DFT results

crystal	symmetry	functional	result
K2BaCu4F16	P422	r2SCAN	volume 15.9 Å³ per atom
monoclinic NbVO5	C2/m	DD-r²SCANH with spin-orbit coupling	calculated band gap 3.69 eV